Computed values

An O atom (bonded to 3 In; 1.78 Å from the defect) at interstitial H (charge -1; as a hydroxyl; nearest metals In at 2.9 Å, In at 2.9 Å, In at 2.9 Å, In at 3.0 Å and In at 3.0 Å) in amorphous In₂O₃ was studied in HSE06 on r²SCAN geometries (remark: such values missed their lab check; a learned potential made the glass; it may ionize in a larger cell; metals trap two of the electrons, and in HSE06 such forms are almost never as stable as charge +1; includes a lasting rearrangement of the glass), where its ¹⁷O C_Q equals 2.91 MHz.
Within HISS, B on Ga's site next to a vacancy of Ga in wurtzite GaN [P63mc] (net spin 1 μB at charge +2 and 0 μB at charge +1, in a metastable form at charge +1) (remark: the same atoms are lower as another defect; the spin is unsure; may be a broken-symmetry spin state; this method missed its lab check) is found to have an E(1+/2+) - E_VBM of 1.05 eV and an E_CBM - E(1+/2+) of 3.01 eV.
The reaction [C4H12NSi]H* + MoCl5 → [C4H12NSi]MoCl4* + HCl at a full inhibitor layer of bis(dimethylamino)dimethylsilane (bound by SiMe2(NMe2)2 + 2 H* → SiC4H13N* + C2H7N; 2.0 per nm²) on W native oxide, modeled as a-WO₃ with 4.1 OH/nm² (in-plane cell area 1.46 nm², pressure of the gas 10 Pa) was studied in transition-state theory on HSE06-D3(BJ)//r²SCAN+rVV10 (remark: not checked against measurements; one patch of a glass that a learned potential made; other bonds change too; the reference layer relaxed to a lower form; with estimated vibrations), where its Arrhenius activation energy at 400 °C, relative to the adsorbed state equals 0.25 eV, its lg(k/s⁻¹) for the reaction starting from the adsorbed state, 400 °C equals 10.8 and its log10 of the reactive sticking probability at 400 °C equals -0.8.
Within PBE0-D3(BJ)//ωB97X-D3(BJ), the formation of the Ge(OH)₂⁺/OH⁻ ion pair in electron collisions with free Ge(OH)₃ molecules (remark: not checked against measurements) is found to have a thermodynamic threshold (T = 0 K) of 10.08 eV.
A pair made of S at a substitutional site and N in an interstitial position in diamond cubic Si [#227] (charge +1, Cs symmetry, local vibrational mode: the 3rd highest of 3, mostly of atoms other than the defect's N and S) was studied in PBEsol at r²SCAN's lattice, where its vibrational wavenumber in the harmonic approximation using a cell with 64 sites and a single k point equals 580 1/cm.
Within ωB97X-D3(BJ), the transition state of the gas-phase reaction Zr(N(CH3)2)4 + HOSiH2OSiH2OH → Zr(OSiH2OSiH2OH)(N(CH3)2)3 + HN(CH3)2 (singlet path; path: proton relay through the neighboring OH; second reactant: a molecular model of a pair of neighbouring silanols; surface modeled: silica) is found to have a r(Zr–N) for the bond being broken of 2.20 Å, a breaking-bond Zr-N MBO of 0.55, a H-O distance (shorter breaking bond) of 0.98 Å, a H-O Mayer bond order (shorter breaking bond) of 0.84, a H-O distance (longer breaking bond) of 1.10 Å and a H-O Mayer bond order (longer breaking bond) of 0.66.
Within HSE06, a-Ga-Zn-O (Ga:Zn = 2:1) containing an H_i defect (sample #4, 168 atoms) (remark: a learned potential made the glass; the activation energy is too high, to judge by measurements) is found to have a long-range diffusion barrier relative to the most stable site, q = +1 of 1.44 eV.
Gallium replacing aluminum at the prismatic stacking fault on the (11-20) plane in AlN [#186] (displacement vector 1/2[1-101], charge state 0) was studied in r²SCAN, where its Bader charge of Ga at the site nearest the fault plane equals 1.63 e, its nearest-neighbor distance of Ga on the site nearest the fault plane equals 1.903 Å, its QTAIM charge of Ga at a site remote from the fault equals 1.66 e, its shortest interatomic distance to Ga at a site far from the fault equals 1.939 Å and its V_rel (far from the fault) equals 2.0 Å3.
the gas-phase reaction GaMe2(iPr) → GaMe2 + iPr was studied in a collision-limit estimate on r²SCAN-D4//PBE0-D3(BJ) (remark: not checked against measurements), where its log10 k∞ (s⁻¹), upper bound, 200 °C equals -8.3, its log10 k∞ (s⁻¹), upper bound, 300 °C equals -3.5 and its log10 k∞ (s⁻¹), upper bound, 400 °C equals -0.2.
polar orthorhombic (Pca21) ZrO2 with Mo on 12.5% of the cation sites and compensating vacancies on 6.25% of the cation sites (stress-free, one quasi-random Zr26Mo4O64 cell, single domain, axis 1 the long one and 3 along the polarization as counted from fluorite) was studied in PBEsol (remark: not checked against measurements; functionals disagree widely), where its film piezoelectric modulus d33,f under substrate clamping, along c equals -5.85 pm/V.
Mo thermal ALD on Mo(110) with Mo(PF₃)₆ as the precursor and (CH₃)₃CNH₂ as the co-reactant (doses: 10 Pa for 2 s then 100 Pa for 10 s, with 5 s purges) was studied in a mean-field microkinetic model on optB88-vdW//rev-vdW-DF2 (worse than guessing on published processes) (remark: this model missed its lab check; no growth of Mo, with solid C favoured; that may be false, as this functional puts deposition too far uphill), where its net Mo GPC at 100 °C equals 0.00 atoms/nm², its net Mo GPC at 200 °C equals 0.00 atoms/nm² and its net Mo GPC at 400 °C equals 0.00 atoms/nm².
A C atom (in C10H31N5Ta; bonded to 3 H and N; one of 10 alike) of reacted Ta(NMe2)5 (turned into C10H31N5Ta (with H from the slab, on O)) on non-crystalline SiO₂ carrying 4.1 OH per nm² of surface (0.69 nm⁻² coverage) was studied in HSE06 ΔSCF on r²SCAN+rVV10 geometries (remark: not checked against measurements; one small patch, and a learned potential made the glass; the surface is metastable, as it has a lower form; other products may be lower), where its core-level C 1s binding-energy shift (relative to C bonded to 3 H and N in gaseous Ta(NMe2)5) equals 0.00 eV.
Within r²SCAN, an In atom (bonded to 6 O; 2.86 Å from the defect) at interstitial H (charge -1; as H on metal; nearest metals In at 2.1 Å, In at 2.2 Å, In at 2.2 Å, In at 2.9 Å and Zn at 2.9 Å) in amorphous In-Ga-Zn oxide (In:Ga:Zn = 5:1:6) (remark: such values missed their lab check, which had only other elements; a learned potential made the glass; usually not the lowest form at this charge) is found to have a QCC C_Q for In-115 of -204 MHz and an electric-field-gradient (EFG) asymmetry η of 0.85.
Within scalar-relativistic MP2, a neutral Be atom interacting with a neutral Se atom in vacuum (lowest state found, E(AB) − E(A) − E(B)) (remark: not checked against measurements) is found to have an E_int at R = 1.4 Å of 1.721 eV, an E_int at R = 1.5 Å of -0.573 eV and an E_int at R = 1.6 Å of -1.955 eV.
a neutral Na atom interacting with a neutral Tl atom in vacuum (lowest electronic state found, head-on collision, vs. center-of-mass energy) was studied in scalar-relativistic r²SCAN (remark: not checked against measurements), where its r_min at 300 eV equals 0.785 Å, its r_min at 1000 eV equals 0.551 Å and its r_min at 3000 eV equals 0.3787 Å.
wurtzite GaN with Zn on 4.17% of the cation sites and O on 4.17% of the anion sites (zero stress, one Ga₄₆Zn₂N₄₆O₂ special quasirandom structure (SQS)) was studied in HSE06 (remark: not checked against measurements), where its kt² equals 1.7 %.
Within r²SCAN, an O atom (bonded to 1 In and 3 Zn; 2.50 Å from the defect) at an O vacancy holding one H (charge -1; as H on metal; the missing O was bonded to 1 In and 3 Zn; nearest metals Zn at 1.5 Å, Zn at 1.8 Å, In at 2.0 Å, Zn at 2.5 Å and Zn at 3.1 Å) in amorphous In-Zn-O with In:Zn = 1:3 (remark: not checked against measurements; a learned potential made the glass; it may ionize in a larger cell; metals trap two of the electrons, and in HSE06 such forms are almost never as stable as charge +1; without the cell's charged background, about 0.2 eV higher per unit of positive charge; with the core hole its sign may differ) is found to have an O 1s binding energy shift without final-state effects, relative to the O average in the defect-free film of -0.14 eV and a ΔEB(O 1s, initial state) with respect to the same site in the defect-free cell of -0.07 eV.
Within ωB97M-V//ωB97X-D3(BJ), the gas-phase dissociative ionization e⁻ + HfF4(PMe3) → HfF4⁺ + PMe3 + 2 e⁻ (remark: not checked against measurements) is found to have a thermodynamic threshold (T = 0 K) of 14.93 eV.
An N atom (bonded to 2 C and Hf, and to Hf of the surface; one of 2 alike) of intact adsorbed Hf(NMe2)4 on bare monoclinic HfO2(-111) (coverage 0.76 per nm²) was studied in PBEsol ΔSCF on r²SCAN+rVV10 geometries (remark: not checked against measurements), where its N 1s XPS peak shift in binding energy, with N bonded to 2 C and one Hf in vapor-phase Hf(NMe2)4 set to zero equals -0.12 eV.
The reaction Si-O + H2O → Si-OH + H-O of one molecule with one Si-O bond in organosilicate glass (SiCOH) with two methyl groups to three Si (modelled as Si27C18O45H54) (at one 1.61 Å bond picked for a low transition state, with the attacked Si bonded to 4 O, and the leaving O to 2 Si at an angle of 133° to the bond, at the transition state) was studied in r²SCAN+rVV10 (remark: the glass is a bond-switching model), where its partial-Hessian imaginary frequency (remaining host atoms fixed) equals 680 1/cm, its Si–O distance (attacked atom to leaving atom) equals 1.79 Å, its distance between the attacked Si and the O of the molecule equals 1.80 Å, its distance d(O–H) between the molecule's O and the H being transferred equals 1.37 Å and its internuclear distance r from the migrating H to the leaving-group O equals 1.10 Å.
A Ga atom (neighbours O at 1.86, 1.86, 1.97 and 2.01 Å; nearest metal Ga at 2.66 Å; 1.8 Å from the defect) at an O vacancy holding one H (charge 0; as H on metal; the missing O was bonded to 3 Ga; nearest metals Ga at 1.2 Å, Ga at 1.8 Å, Ga at 2.5 Å, Ga at 3.1 Å and Ga at 3.2 Å) in amorphous Ga2O3 was studied in r²SCAN (remark: not checked against measurements; a learned potential made the glass; this method's Ga and In couplings were 30 to 70% too small in two measured radicals; the isotropic part lacks core polarization; this form is never the stable one in HSE06), where its isotropic component of the ⁶⁹Ga hyperfine coupling tensor equals 398 MHz, its ⁶⁹Ga hyperfine tensor principal component with the smallest absolute value equals 366 MHz, its intermediate-magnitude principal value of the ⁶⁹Ga hyperfine tensor equals 373 MHz and its principal ⁶⁹Ga HFCC (largest in magnitude) equals 455 MHz.
Within r²SCAN+rVV10, polar orthorhombic (Pca21) ZrO2 with Y on 12.5% of the cation sites and compensating vacancies on 3.12% of the O sites ((111) film at +2% biaxial strain, one quasi-random Zr28Y4O62 cell, single domain, axis 1 the long one and 3 along the polarization as counted from fluorite) (remark: not checked against measurements; the polar phase is strongly distorted; a more distorted form of the stress-free polar phase is lower; functionals disagree widely) is found to have an e33 piezoelectric coefficient of -0.07 C/m2.
Within scalar-relativistic r²SCAN, an isolated pair of neutral F and As atoms (lowest electronic state found, classical scattering by the repulsive part of the potential, As striking F at rest, by laboratory energy) (remark: not checked against measurements) is found to have a nuclear stopping cross section per target atom at a projectile energy of 494 eV of 408 eV Å², a nuclear stopping cross section per target atom at a projectile energy of 1483 eV of 744 eV Å², a nuclear stopping cross section per target atom at a projectile energy of 4944 eV of 1170 eV Å² and a nuclear stopping cross section per target atom at a projectile energy of 14831 eV of 1580 eV Å².
gaseous BrNO (name: nitrosyl bromide) was studied in CCSD(T)//ωB97X-D3(BJ) (remark: not checked against measurements; not a one-electron transition, so may not be a spectrum's first strong band), where its E(neutral) − E(anion) at the optimised anion geometry (weakly bound fragments) equals 3.27 eV.
Within r²SCAN+rVV10, tetragonal (P42/nmc) Hf0.5Zr0.5O2 with Ge on 3.12% of the cation sites and uncompensated vacancies on 3.12% of the O sites (stress-free, one quasi-random Zr16Hf15GeO62 cell) (remark: not checked against measurements) is found to have a direction-averaged optical permittivity of 5.31.
Within ωB97X-D3(BJ), gaseous Mo(C6H6)(CO)2⁻ (doublet, anion of: (benzene)dicarbonylmolybdenum) is found to have a q_Hirshfeld(Mo) of 0.19 e, a Hirshfeld charge on the benzene ligand of -0.53 e, a net Hirshfeld charge of each carbonyl (CO) ligand of -0.33 e, a Hirshfeld Nα − Nβ for the Mo atom of 0.51, a Hirshfeld spin population on the benzene ligand of 0.13 and a sum of the C and O Hirshfeld spin populations in each carbonyl ligand of 0.18.
Within RPBE-D3//r²SCAN+rVV10, hydroxylated α-Al₂O₃(0001) (15.3 bridging OH per nm²) with adsorbed XeF₂ (0.73 intact molecules per nm²) (remark: not checked against measurements) is found to have an adsorption energy, defined as E(adsorbate/surface) − E(surface) − E(free adsorbate) of -0.49 eV.
The reaction [I]* + Hf(NMe2)4 → NMe2* + [I]Hf(NMe2)3 (Hf(NMe2)4 = tetrakis(dimethylamido)hafnium) at a full inhibitor layer of iodoethane (bound by EtI → C2H4* + I* + ½ H2; 2.5 per nm²) on bare Ru(0001) (1.57 nm² cell, gas at 10 Pa) was studied in transition-state theory on rev-vdW-DF2//r²SCAN+rVV10 (remark: not checked against measurements; from a constrained structure, not a true saddle; the products lie above the transition state; with estimated vibrations), where its lg(k/s⁻¹) for the reaction starting from the adsorbed state, 250 °C equals -8.2.
the gas-phase dissociation InMe2(CF3) → InMe2 + CF3 was studied in PBE0-D3(BJ)//ωB97X-D3(BJ) (remark: not checked against measurements), where its bond dissociation energy at 0 K equals 2.63 eV.
Within r²SCAN, an In atom (neighbours O at 2.05, 2.08, 2.11, 2.20 and 2.22 Å; H at 2.18 Å; nearest metal Ga at 3.23 Å; 2.18 Å from the defect) at interstitial H (charge 0; as H on metal; nearest metals In at 2.0 Å, In at 2.2 Å, Ga at 2.3 Å, In at 2.5 Å and In at 3.3 Å) in amorphous indium gallium zinc oxide with an atomic ratio of In:Ga:Zn = 4:2:3 (remark: a learned potential made the glass; this method's Ga and In couplings were 30 to 70% too small in two measured radicals; the isotropic part lacks core polarization; this form is never the stable one in HSE06) is found to have an isotropic hyperfine parameter a for In-115 of -162 MHz, a ¹¹⁵In HFCC (smallest-magnitude principal component) of -159 MHz, a ¹¹⁵In hyperfine coupling tensor principal component (intermediate in magnitude) of -161 MHz and a ¹¹⁵In hyperfine interaction along the principal axis of strongest coupling of -168 MHz.
Within ωB97M-V with measured sublimation enthalpies and rev-vdW-DF2's formation energy of the solid, the reaction Rh(acac)(CO)2(g) + 2 Al(CH3)2Cl(g) → RhAl(s) + Al(CH3)Cl2(g) + CH3CCC(CH3)O(g) + C2H2(g) + 3 CO(g) + 4 H2(g) (acac: acetylacetonate) (remark: this method missed its lab check) is found to have an enthalpy of reaction at 298 K of 4.61 eV.
Within RPBE//rev-vdW-DF2, the reaction Ti(N(CH3)2)(NH2)(Cp)* → Ti(NH2)(Cp)* + N(CH3)2* on N/Ti-terminated TiN(100) is found to have a reaction barrier measured from the adsorbed reactant of 1.40 eV.